Computed values

A C atom (in CH3O; bonded to 3 H and O) of reacted SiMe3(OMe) (split into C3H9Si (on Si and Ti) and CH3O (on Ti)) on bare, unpassivated (001) surface of the C54 polymorph of TiSi2 (at a coverage of 0.64/nm²) was studied in PBEsol ΔSCF on r2SCAN+rVV10 geometries (remark: not checked against measurements; the thin slab distorts; the surface is metastable, as it has a lower form; other products may be lower), where its core-level C 1s binding-energy shift (relative to C bonded to 3 H and O in gaseous SiMe3(OMe), after adding the adsorbate-free surface's work function) equals -1.70 eV.
Within r2SCAN ΔSCF on r2SCAN+rVV10 geometries, a C atom (in C6H6N; bonded to H and 2 C; one of 5 alike) of the adsorbed product of the step OH* + aniline → NHPh* + H2O on hydroxyl-terminated MgO(111) with 13.1 bridging OH groups per square nanometer (at a coverage of 1.09/nm²) (remark: not checked against measurements; the product may have lower forms) is found to have a core-level C 1s binding-energy shift (relative to C bonded to H and 2 C in gaseous aniline, C-C 1.39 to 1.40 Å) of -2.81 eV, an initial-state part of the C 1s shift (relative to C bonded to H and 2 C in gaseous aniline, C-C 1.39 to 1.40 Å) of -1.67 eV and a final-state (screening) part of the C 1s shift (relative to C bonded to H and 2 C in gaseous aniline, C-C 1.39 to 1.40 Å) of -1.14 eV.
Within r2SCAN ΔSCF on r2SCAN+rVV10 geometries, a C atom (bonded to 3 H and Si; one of 3 alike) of intact adsorbed SiHMe3 on bare Ge(100) p(2×2) surface with tilted dimers (at a coverage of 0.78/nm²) (remark: not checked against measurements) is found to have a core-level C 1s binding-energy shift (relative to C bonded to 3 H and Si in gaseous SiHMe3) of -0.74 eV, an initial-state part of the C 1s shift (relative to C bonded to 3 H and Si in gaseous SiHMe3) of 1.04 eV and a final-state (screening) part of the C 1s shift (relative to C bonded to 3 H and Si in gaseous SiHMe3) of -1.78 eV.
Within PBEsol ΔSCF on r2SCAN+rVV10 geometries, a C atom (in C4F5; bonded to 2 F and 2 C) of reacted octafluorocyclobutane (split into C4F5 (on N and Si) and 3 × F (on Si)) on bare (0001) face of beta-Si3N4 (at a coverage of 0.67/nm²) (remark: not checked against measurements; the surface is metastable, as it has a lower form; other products may be lower; less sure, as electrons probably drifted into a level that the hole pulls down) is found to have a core-level C 1s binding-energy shift (relative to C bonded to 2 F and 2 C in gaseous C4F8) of -1.81 eV.
A C atom (in CO; bonded to O, and to 3 Cu of the surface) of the adsorbed product of the step CoCp(CO)2 → Co(C5H5)(CO)* + CO* on bare (111)-oriented copper surface (at a coverage of 1.14/nm²) was studied in RPBE ΔSCF on r2SCAN+rVV10 geometries (remark: not checked against measurements; not fully relaxed in its magnetic state; the product may have lower forms), where its C 1s CLS (ref. C bonded to O and Co in gaseous Co(C5H5)(CO)2, work function of the adsorbate-free surface added) equals -2.37 eV.
A C atom (bonded to 3 C) of intact adsorbed Ru(EtCp)2 on bare (010) surface of NiSi (space group Pnma, b < a and b < c) (at a coverage of 0.44/nm²) was studied in PBEsol ΔSCF on r2SCAN+rVV10 geometries (remark: not checked against measurements; the thin slab distorts; the surface is metastable, as it has a lower form; partly dissociated, with a bond stretched by over 18%), where its core-level C 1s binding-energy shift (relative to C bonded to 3 C and Ru in gaseous Ru(EtCp)2, after adding the adsorbate-free surface's work function) equals -1.24 eV.
Within PBEsol ΔSCF on r2SCAN+rVV10 geometries, a C atom (bonded to 3 C and Pt) of intact adsorbed Pt(MeCp)Me3 on bare Co(0001) (coverage 1.19 per nm²) (remark: not checked against measurements; at best metastable, as a reacted form is lower) is found to have a core-level C 1s binding-energy shift (relative to C bonded to 3 C and Pt in gaseous Pt(MeCp)Me3, after adding the adsorbate-free surface's work function) of -0.41 eV.
A C atom (in CH2; bonded to 2 H, and to C and Si of the surface) of reacted CH2 (turned into C2H5 (with CH3 from the slab, on Si)) on α-cristobalite SiO2(101) with 2.4 OSiMe3 and 2.4 OH per nm² (coverage 0.61 per nm²) was studied in PBEsol ΔSCF on r2SCAN+rVV10 geometries (remark: not checked against measurements; one of several forms of this termination; other products may be lower), where its C 1s chemical shift referenced to the carbon atom bonded to 4 H in the free CH4 molecule equals -1.98 eV.
Within HSE06 ΔSCF on r2SCAN+rVV10 geometries, a C atom (bonded to 3 H and Si; one of 3 alike) of intact adsorbed SiMe3(NMe2) on wurtzite ZnO(10-10) bearing 11.9 F per nm² after fluorination (at a coverage of 0.75/nm²) (remark: not checked against measurements; the surface is metastable, as it has a lower form; a bond of the surface opens) is found to have a C 1s binding energy shift vs. C bound to 3 H and Si in gas-phase DMATMS of 1.12 eV.
Within PBEsol ΔSCF on r2SCAN+rVV10 geometries, a C atom (bonded to 3 H and O) of intact adsorbed Hf(MeCp)2Me(OMe) on bare (0001)-oriented ruthenium surface (at a coverage of 0.63/nm²) (remark: not checked against measurements; partly dissociated, with a bond stretched by over 18%; at best metastable, as a reacted form is lower) is found to have a core-level C 1s binding-energy shift (relative to C bonded to 3 H and O in gaseous Hf(MeCp)2Me(OMe), after adding the adsorbate-free surface's work function) of -0.67 eV.
Within HSE06 ΔSCF on r2SCAN+rVV10 geometries, a C atom (in C5H7O2; bonded to O and 2 C; one of 2 alike) of reacted acetylacetone (enol) (split into C5H7O2 (on Ga) and H (on N)) on bare GaN(10-10) surface (at a coverage of 1.01/nm²) (remark: not checked against measurements; other products may be lower; less sure, as electrons probably drifted into a level that the hole pulls down) is found to have a C 1s core-level shift (CLS) vs. C bonded to O and 2 C in gas-phase Hacac (C–O 1.25 Å, C–C 1.43–1.50 Å) of -0.95 eV.
Within HSE06 ΔSCF on r2SCAN+rVV10 geometries, a C atom (bonded to 3 H and Al; C-Al 1.98 Å) of intact adsorbed AlMe3 on bare monoclinic HfO2(001) (coverage 0.95 per nm²) (remark: not checked against measurements; the surface is metastable, as it has a lower form; at best metastable, as a reacted form is lower) is found to have a C 1s XPS chemical shift vs. gas-phase Al(CH3)3 (its C bonded to 3 H and Al) of -0.89 eV.
A C atom (bonded to 3 H and N; one of 6 alike) of intact adsorbed Al(NMe2)3 on bare (111)-oriented rhodium surface (at a coverage of 1.01/nm²) was studied in r2SCAN ΔSCF on r2SCAN+rVV10 geometries (remark: not checked against measurements), where its core-level C 1s binding-energy shift (relative to C bonded to 3 H and N in gaseous Al(NMe2)3, after adding the adsorbate-free surface's work function) equals -0.52 eV, its initial-state part of the C 1s shift (relative to C bonded to 3 H and N in gaseous Al(NMe2)3, after adding the adsorbate-free surface's work function) equals 1.82 eV and its final-state (screening) part of the C 1s shift (relative to C bonded to 3 H and N in gaseous Al(NMe2)3, after adding the adsorbate-free surface's work function) equals -2.34 eV.
A C atom (in C2H6N; bonded to 3 H and N; one of 2 alike) of the adsorbed product of the step SiMe3(NMe2) → SiMe3* + NMe2* on bare (111)-oriented gold surface (at a coverage of 0.86/nm²) was studied in PBEsol ΔSCF on r2SCAN+rVV10 geometries (remark: not checked against measurements; the real surface's full reconstruction is left out; the product may have lower forms), where its core-level C 1s binding-energy shift (relative to C bonded to 3 H and N in gaseous SiMe3(NMe2), after adding the adsorbate-free surface's work function) equals -1.18 eV.
The Co_{Si} defect in 4H-silicon carbide (4H polytype, charge +1, on the Si site with 4 C at 1.89 to 1.90 Å, atom: C with 1 Co at 1.88 Å and 3 Si at 1.91 Å, 1.9 Å from the defect) was studied in HSE06 ΔSCF on r2SCAN geometries (remark: such values missed their lab check), where its ΔEB(C 1s) relative to the same site in the perfect lattice equals 0.89 eV and its C 1s core-level binding energy shift relative to the average over C sites in the perfect crystal equals 0.91 eV.
Within PBEsol ΔSCF on r2SCAN+rVV10 geometries, a C atom (in C9H17N2Zr; bonded to H, 2 C and Zr; one of 5 alike) of the adsorbed product of the step O-H* + ZrCp(NMe2)3 → O-Zr(C5H5)(NMe2)2* + HNMe2 on hydroxylated (010) face of beta-Ga2O3 bearing 5.8 terminal and 5.8 bridging OH groups per square nanometer (at a coverage of 0.73/nm²) (remark: not checked against measurements; the product may have lower forms) is found to have a C 1s binding energy shift with respect to C bonded to H, 2 C and Zr in the free CpZr(NMe2)3 molecule of -0.34 eV.